Computed values

With r²SCAN+rVV10, we obtain for a bilayer of GaSe-type GaInS2 (S-Ga-In-S from the bottom) on PtSe2 with its upper layer shifted 1/6 of the cell's long diagonal from AbC CbbC stacking (planes lettered upward from the bottom, anions in caps, common lattice by strain, AbC AccA at slide fraction 1/3) (remark: not checked against measurements) an energy relative to AbC AccA stacking of 52.15 meV per unit cell, an interlayer distance between facing atomic planes of 3.542 Å and a change in electrostatic potential from the bottom vacuum to the top vacuum of -331.4 mV.

With r²SCAN+rVV10, we obtain for a bilayer of GaSe-type Ga2SeTe (Te-Ga-Ga-Se from the bottom) on ZrSe2 with its upper layer shifted 1/6 of the cell's long diagonal from AbC CbbC stacking (planes lettered upward from the bottom, anions in caps, common lattice by strain, AbC AccA at slide fraction 1/3) (remark: not checked against measurements; rough, as the gap is nearly or fully closed) an energy relative to AbC AccA stacking of 50.48 meV per unit cell, an interlayer distance between facing atomic planes of 3.667 Å and a change in electrostatic potential from the bottom vacuum to the top vacuum of -165.8 mV.

With optB86b-vdW, we obtain for a bilayer of GaSe-type GaInS2 (S-Ga-In-S from the bottom) on SnS2 in AbC BaaB stacking (registry given bottom first, anions in caps, strained to a shared lattice constant a) (remark: not checked against measurements) an energy relative to AbC AccA stacking of 2.49 meV per unit cell, an interlayer distance between facing atomic planes of 3.021 Å, a change in electrostatic potential from the bottom vacuum to the top vacuum of -363.4 mV, a rigid-layer shear (C) mode frequency of 17.2 1/cm and an interlayer breathing mode of rigid layers of 29.6 1/cm.

With HSE06-D3(BJ) on r²SCAN+rVV10 geometries, we obtain for a bilayer of GaSe-type GaInSe2 (Se-Ga-In-Se from the bottom) on SnSe2 in AbC BaaB stacking (registry given bottom first, anions in caps, strained to a shared lattice constant a) (remark: not checked against measurements; sensitive to the layer spacing, which this method didn't relax) an energy relative to AbC AccA stacking of 3.38 meV per unit cell.

With r²SCAN+rVV10, we obtain for a bilayer of GaSe-type Ga2SSe (S-Ga-Ga-Se from the bottom) on PtSe2 with its upper layer shifted 1/6 of the cell's long diagonal from AbC CbbC stacking (planes lettered upward from the bottom, anions in caps, common lattice by strain, AbC AccA at slide fraction 1/3) (remark: not checked against measurements) an energy relative to AbC AccA stacking of 48.18 meV per unit cell, an interlayer distance between facing atomic planes of 3.563 Å and a change in electrostatic potential from the bottom vacuum to the top vacuum of 301.9 mV.